Computed values

- beryllium aluminium silicate (space group #192), at the r2SCAN geometry: r2SCAN with independent particles and G0W0's gap, at 589 nm refractive index n 1.50, optical anisotropy Δn 0.00269 [experimental value: refractive index 1.57 (beryl, at 589 nm, mean index), size of the birefringence 0.006 (beryl, aquamarine and emerald)]
- BaNd2ZnO5 (space group #140): r2SCANh (remark: of the electrons alone, at long wavelengths) refractive index n 2.05, optical anisotropy Δn 0.0198
- SmAlO3 (space group Pnma): PBE (remark: of the electrons alone, at long wavelengths) refractive index n 2.09, optical anisotropy Δn 0.0413
- tetragonal barium dioxide (space group #139): r2SCANh (remark: of the electrons alone, at long wavelengths) refractive index n 1.80, optical anisotropy Δn 0.0716 [experimental value: refractive index 1.775 (at 589 nm, middle principal value)]
- Cs2W3O9(TeO3) (space group #173): PBE+U (remark: of the electrons alone, at long wavelengths) refractive index n 2.04, optical anisotropy Δn 0.177
- corundum-type chromic oxide: PBE+D3 (remark: of the electrons alone, at long wavelengths) refractive index n 3.17, optical anisotropy Δn 0.122 [experimental value: refractive index 2.5 (eskolaite, approximate value)]
- tetragonal AGS, at the r2SCAN geometry: r2SCAN with independent particles and HSE06's gap, at 589 nm refractive index n 2.60, optical anisotropy Δn 0.0325 [experimental value: refractive index 2.4 (chalcopyrite, mid-infrared), size of the birefringence 0.054 (at 10600 nm)]
- BaFeF4 (space group Cmc21): BLYP (remark: of the electrons alone, at long wavelengths) refractive index n 1.64, optical anisotropy Δn 0.0838